Simulation summary

| Formula | Space group | Functional | Plasma frequency ωp [eV] | Root-mean-square Fermi velocity [×10⁵ m/s] | ρ0 × λ [×10⁻¹⁶ Ω m²] | Lowest Drude plasma frequency [eV] | Maximum plasma frequency [eV] | ρλ along the most favorable axis [×10⁻¹⁶ Ω m²] |
|---|---|---|---|---|---|---|---|---|
| Mg6Pt2Au | P-3m1 | r2SCAN | 5.82 | 8.51 | 13.1 | 4.47 | 6.39 | 11.3 |